DFT results

## AsAuTe [P212121], compare: mixture
PBEsol against the same mixture results
PBEsol energy relative to the mixture of competing phases: 34 meV per atom

## Ca2SbF4 [P-3m1], compare: mixture
PBEsol against the same mixture results
PBEsol energy relative to the mixture of competing phases: 50 meV per atom

## PtBrCl [P-1], compare: mixture
PBEsol against the same mixture results
PBEsol energy relative to the mixture of competing phases: 43 meV per atom

## zinc beryllium chromium nitride Zn2BeCrN4 [I-4], compare: mixture
PBEsol against the same mixture results
PBEsol energy relative to the mixture of competing phases: 26 meV per atom